{"formula": "Ga2Rh3La2", "sg": "Cmcm", "xc": "r2SCAN", "Ga 4s electron count per atom (filled states)": 1.1, "centre of gravity of the occupied Ga 4s states with respect to the Fermi energy [eV]": -6.70, "Ga 4p electron count per atom (filled states)": 2.0, "centre of gravity of the occupied Ga 4p states with respect to the Fermi energy [eV]": -2.99}
{"formula": "quaternary Heusler GaNiCoMn", "xc": "r2SCAN", "Ga 4s electron count per atom (filled states)": 1.3, "centre of gravity of the occupied Ga 4s states with respect to the Fermi energy [eV]": -7.67, "Ga 4p electron count per atom (filled states)": 2.8, "centre of gravity of the occupied Ga 4p states with respect to the Fermi energy [eV]": -3.88}